First-principles data

[GGA-PBEsol] S diffusion along the coincidence interface of Cu(111) with N-terminated wurtzite AlN(000-1), commensurate 13:9 interface supercell, rotated 13.9°, AlN strained -2.2%/-2.2% (remark: the same calculation in r2SCAN missed its lab check; an idealized interface; the cell's two interfaces act on each other across the thin layer): substitutional S energy relative to the most stable S site there = 0.10 eV, energy of the S–vacancy complex on Cu sites above the most stable S configuration there = 0.35 eV, energy of interstitial or interstitialcy S above the most favourable S configuration there = 0.00 eV